Computed values

At the rMS-RPBEl level, a (112̄0)-oriented surface of ScSe (space group #187) (16.3 Å film) shows an E_vac − EF of 2.98 eV.
According to r2SCAN meta-GGA, a (110)-oriented surface of V₂CrCo (space group #123) (4.1 Å film) (remark: doubtful) has an E_vac − EF of 4.41 eV.
According to r²SCAN+SOC, the (100) surface of VW3N4 (space group Imm2) (7.1 Å film) has an E_vac − EF of 4.60 eV.
According to vdW-DF-cx, a (101)-oriented surface of CuGa₂Te₄ (space group #121) (10.3 Å film) has an E_vac − EF of 5.03 eV.
At the HSEsol level, As(Se) (next to 1 Mo and 2 Ti) in a sheet of TiMoSe₄ (4.17% As) shows an E_vac − EF of 5.68 eV.
According to TASK, the (100) surface of Rh3Pd (space group I4/mmm) (3.8 Å film) has an E_vac − EF of 4.58 eV.
According to HSE12s, a (010)-oriented surface of Nb₂CoSi₂ (space group #12) (7.3 Å film) has an E_vac − EF of 4.55 eV.
At the DFT (PBEsol) level, a (110)-oriented surface of MoPt₂Ge₃ (space group #26) (10.1 Å film) shows an E_vac − EF of 4.72 eV.
According to r²SCAN+SOC, a (101̄0)-oriented surface of Sc₈Te (space group #189) (7.2 Å film) has an E_vac − EF of 3.40 eV.
According to MS-B86bl, a (110)-oriented surface of V₃W₃N₄ (space group #99) (4.1 Å film) has an E_vac − EF of 3.44 eV.
At the DFT-LDA level, a (112̄0)-oriented surface of MgLaNi₂As₂ (space group #164) (8.2 Å film) shows an E_vac − EF of 4.03 eV.
At the r2SCAN meta-GGA level, the (110) surface of Zr2Cu (space group I4/mmm) (11.3 Å film) shows an E_vac − EF of 3.83 eV.
At the r2SCAN meta-GGA level, a (101)-oriented surface of GdZnSn₂ (space group #129) (11.9 Å film) shows an E_vac − EF of 4.46 eV.
At the HISS level, C(N) (3-fold site) in a sheet of W₂N₃ (1 in 21) (remark: doubtful) shows an E_vac − EF of 7.77 eV.
At the DFT (PBEsol) level, a (112̄0)-oriented surface of Y₃AsS₂ (space group #164) (7.9 Å film) shows an E_vac − EF of 3.15 eV.
According to HSE06 hybrid DFT, the (001) surface of YNiAl3 (space group Pnma) (15.8 Å film) has an E_vac − EF of 2.96 eV.
At the HISS level, the (100) surface of ScFeSi (space group I4/mmm) (3.8 Å film) shows an E_vac − EF of 3.69 eV.
According to TM, a (110)-oriented surface of LaZrPd₂ (space group #123) (4.7 Å film) has an E_vac − EF of 2.93 eV.
At the HSE06 hybrid DFT level, a (100)-oriented surface of BaMg₂AuZn (space group #107) (9.0 Å film) shows an E_vac − EF of 3.09 eV.
According to BEEF-vdW, a (101)-oriented surface of Sc₅IrZn₄ (space group #123) (12.8 Å film) has an E_vac − EF of 3.64 eV.
According to HSE12, a (010)-oriented surface of La₃In₂Ga₂ (space group #12) (4.1 Å film) has an E_vac − EF of 2.44 eV.
According to r²SCAN+SOC, a (101̄1)-oriented surface of D019 Ti₃Sn (space group #194) (10.3 Å film) has an E_vac − EF of 3.49 eV.
According to DFT (PBEsol), a (110)-oriented surface of TiVC (space group #122) (9.7 Å film) has an E_vac − EF of 3.16 eV.
At the DFT (PBEsol) level, a (112̄0)-oriented surface of Mg₇Pd₂Ag (space group #156) (6.9 Å film) (remark: doubtful: the cell's symmetry or starting geometry may have kept it from a lower structure) shows an E_vac − EF of 3.87 eV.
At the r2SCAN meta-GGA level, the (0001) surface of Mn3Co (space group P63/mmc) (3.9 Å film) shows an E_vac − EF of 5.06 eV.
At the rev-vdW-DF2+SOC level, a (0001) film of FeCo4 (about 8 Å thick ({111} on the underlying cubic axes), with Mn for the outermost Co) shows an E_vac − EF of 3.98 eV.
At the r2SCAN meta-GGA level, a (110)-oriented surface of Ru₄PdSi₅ (space group #123) (4.1 Å film) shows an E_vac − EF of 4.82 eV.
According to r2SCAN meta-GGA, a (100)-oriented surface of LaCoNiP₂ (space group #119) (3.8 Å film) has an E_vac − EF of 4.48 eV.
According to BEEF-vdW, the (100) surface of BaSrAu4 (space group Immm) (9.5 Å film) has an E_vac − EF of 3.54 eV.
According to DFT-LDA, the (001) surface of AlSn4 (space group Ccce) (9.9 Å film) has an E_vac − EF of 4.38 eV.
According to HSE06 hybrid DFT, the (10-10) surface of TaIrCo (space group P63/mmc) (3.7 Å film) has an E_vac − EF of 4.11 eV.
At the r2SCAN meta-GGA level, a (101̄0)-oriented surface of CoAuCuSn₃ (space group #164) (7.0 Å film) shows an E_vac − EF of 4.31 eV.